[Cu(HS)(H2O)](aq), linear, singlet; ligand, in any protonation state: sulfide; ωB97M-V/SMD//B3LYP-D4 with no outer waters; Wiberg bond order from Cu to HS: 0.47; Cu–O(H2O) WBI: 0.16